First-principles data

According to r²SCAN+rVV10, the etch step CF4(g) → CF3 (on 1 O) + F (on 1 W) (CF4 breaking its C-F bond) on bare monoclinic WO3(001) (1.08 nm² cell) has a ΔE_ZPE for the barrier measured from the adsorbed state of -0.01 eV, a ZPE correction to the transition-state energy (vs. separated reactants) of 0.01 eV, a ΔZPE_ads (before reaction) of 0.02 eV and a change in zero-point energy from the separated reactants to the product of 0.03 eV.
At the LAK on r²SCAN geometries level, an O atom (neighbours In at 2.13 Å (which has 6 O), In at 2.24 Å (5 O), In at 2.25 Å (5 O), In at 2.31 Å (5 O); 2.89 Å from the defect) at an O vacancy holding two H (charge 0; as two H on metals; the missing O was bonded to 3 In; nearest metals In at 2.0 Å, In at 2.1 Å, In at 2.2 Å, In at 3.3 Å and Zn at 3.3 Å) in a-In-Zn-O (cation ratio In:Zn = 5:1) (remark: such values missed their lab check; a learned potential made the glass) shows a ¹⁷O quadrupole coupling C_Q (eQV_zz/h) of -2.52 MHz and an EFG asymmetry parameter η of 0.46.
According to ωB97M-V/SMD//B3LYP-D4, the aqueous cleavage of the Si-Si bond of SiH2(SiH3)-SiH3 (a cluster model of silicon) by OH⁻ (4 further explicit waters, etchant at 1 mol/L, associative path) (remark: this method missed its lab check) has an electronic complexation energy (reactant complex minus separated reactants) of -22.6 kJ mol⁻¹, an electronic energy change from the separated reactants to the first transition state (forming the Si-O bond) of -17.8 kJ mol⁻¹, an electronic energy of the first intermediate (adduct) relative to the separated reactants of -25.2 kJ mol⁻¹, a ΔE‡_elec (separated reactants → TS2, Si–Si bond rupture) of -13.7 kJ mol⁻¹, an Eel(INT2, bond cleaved, new group on the center) − Eel(separated reactants) of -26.5 kJ mol⁻¹ and a ΔE(TS3, H transfer) relative to isolated reactants of -12.5 kJ mol⁻¹.
At the PW6B95-D3(BJ)//ωB97X-D3(BJ) level, the product complex (PC) for the ligand exchange PtF6(g) + SiH2Cl2(g) → PtClF5(g) + SiH2ClF(g) (S = 1) (remark: not checked against measurements; strong spin-orbit coupling is left out) shows a relative enthalpy at 298 K (vs. separated reactants) of -176.8 kJ mol⁻¹.
According to r²SCAN+rVV10, the band of the antisymmetric C-H stretch of CH3 bonded to Ga (4 modes per cell) at the reacting site before the step O-GaMe2* + H2O → O-GaMe(OH)* + CH4 (earlier: GaMe3 binds at O-H and loses Me as CH4) on a-InGaZnO4 surface at a coverage of 6.9 OH/nm² (1.2 nm² surface cell) (remark: such values missed their lab check in r2SCAN+rVV10; one small patch, and a learned potential made the glass) has a lower end of the band's harmonic frequency range of 3092 cm⁻¹ and a harmonic frequency ω of the band's highest-frequency mode of 3107 cm⁻¹.
At the GGA-PBEsol level, the band of the bend of SiH bonded to Ge and two Si (2 modes per cell) beside the reacting site before the step SiHCl3(g) → SiHCl2* + Cl* (at two bonded surface atoms (bare Ge and bare Ge)) on otherwise H-saturated Si(110) surface (1.3 nm² surface cell) (remark: not checked against measurements; rough, from few k-points) shows an IIR per cell (in-plane, x + y) of 450 km/mol.
According to LC-ωPBE + transition-state theory with a kT/h prefactor, a Ge3≡Ge• dangling bond near the SiO2/Ge(001) interface (1.1 Å into the Ge from interface 2, total charge 0, reaction: Ge• + H2O → Ge-OH + H) (remark: one path at one site in one model; the released atom ends up bonded, not free; a higher saddle may be missing; not checked against measurements) has a log10(k_forward [s⁻¹]), ZPE included, at 125 °C of -7.2, a log10(k_forward [s⁻¹]), ZPE included, at 400 °C of 1.2, a log10(k_reverse [s⁻¹]) at 125 °C, incl. ZPE of 3.7 and a log10(k_reverse [s⁻¹]) at 400 °C, incl. ZPE of 7.7.
At the PBEsol ΔSCF on r²SCAN+rVV10 geometries level, a surface Cu atom (bonded to O, and to S of the adsorbate; 0.6 Å below the adsorbate-free surface's top heavy atom) beside intact adsorbed EtSH on bare (111) face of Cu2O (surface concentration Γ = 0.81 nm⁻²) (remark: its lab check passed, but had no case like this; another termination may be more stable; the surface is metastable, as it has a lower form; its calibration, in a metal, may not carry over; less sure for a transition metal in a compound) shows an EB(Cu 2p3/2) (adsorbate-free surface E_vac = 0, calibrated to one experimental line) of 938.18 eV.
According to ωB97M-V/C-PCM//B3LYP-D4, H2O2-induced Ge–Si bond oxidation with F⁻ participation in aqueous medium for a cluster mimicking SiGe (GeH(SiH3)2-SiH3) (+3 explicit H2O, [preassociated etchant] = 1 M, stepwise oxidation) (remark: this method missed its lab check) has a Gibbs free energy of the reactant complex relative to the separated reactants at 25 °C of 36.4 kJ mol⁻¹, a Gibbs free energy of the first transition state (Si-F bond formation) relative to the separated reactants at 25 °C of 50.2 kJ mol⁻¹, a ΔG (separated reactants → intermediate, bond uncleaved, T = 25 °C) of 35.5 kJ mol⁻¹, a Gibbs energy of the second transition state relative to the separated reactants (Ge-O forms, Si-O forms, Ge-Si breaks, O-O breaks and H transfer, 25 °C) of 95.8 kJ/mol and a Gibbs energy ΔG of the post-reactive complex relative to the reactants at infinite separation (25 °C) of -382.3 kJ mol⁻¹.
According to r²SCAN + T-matrix and Boltzmann transport, Cl on P's site in zinc-blende InP (F-43m) (neutral, Cl relaxed off the site, like an interstitial beside a vacancy, 1e20 defects/cm³) (remark: this method missed its lab check; rough, as an atom is too loosely held to be harmonic) has a phonon heat conductivity at a temperature of 200 K of 17.5 W/(m·K), a phonon heat conductivity at a temperature of 400 K of 11.3 W/(m·K) and a phonon heat conductivity at a temperature of 600 K of 8.49 W/(m·K).
According to LAK on r²SCAN geometries, a Zn atom (bonded to 4 O; 3.34 Å from the defect) at interstitial H (charge -1; as H on metal; nearest metals Zn at 1.7 Å, Zn at 2.0 Å, Zn at 2.4 Å, Zn at 2.5 Å and Zn at 2.9 Å) in a-Ga-Zn-O (cation ratio Ga:Zn = 1:5) (remark: such values missed their lab check; a learned potential made the glass; usually not the lowest form at this charge) has a ⁶⁷Zn NMR quadrupolar coupling parameter C_Q of 24.8 MHz.
According to HSE, a complex of a beryllium dopant on an aluminum site and a sulfur dopant on a nitrogen site in wurtzite AlN (P63mc) (charge +1, spin 1/2, about Cs symmetry, nucleus: Al with 4 N at 1.87 to 1.90 Å, 1.9 Å from the atom with the most spin, mean of 2 alike) (remark: the isotropic part lacks core polarization) has a principal ²⁷Al hyperfine coupling of smallest magnitude of -24.7 MHz, an aluminum-27 A-tensor principal value ranked second by magnitude of -28.0 MHz and a largest-magnitude principal component of A(²⁷Al) of -28.8 MHz.